Simulation summary

tetragonal Y$_2$CdGe$_2$ (space group No. 127) by r2SCAN + spin-orbit coupling (remark: The undoped crystal's own electrons and holes change the coefficient by 10 μV/K or more up to 10²¹ per cm³ at 300 K, up to 10²¹ at 600 K and up to 10²¹ at 900 K, and the second set's often at heavier doping and lower temperature too. Those values, of which some even have their sign reversed, hang on the overlap, and on giving electrons and holes the same relaxation time. r2SCAN can close a real gap. HSE06 gives these bands no gap) => intrinsic a-axis thermopower at 300 K 7 μV/K, intrinsic a-axis thermopower at 600 K 16 μV/K, intrinsic a-axis thermopower at 900 K 26 μV/K, intrinsic S$_{cc}$(300 K) -12 μV/K, intrinsic S$_{cc}$(600 K) -18 μV/K, intrinsic S$_{cc}$(900 K) -22 μV/K